Calculated properties

| Crystal | observed | Functional | Cell length a [Å] |
|---|---|---|---|
| L21 Cu2HfAl | a = 6.172 Å (L2_1 (Heusler)) | r2SCAN | 6.1604 |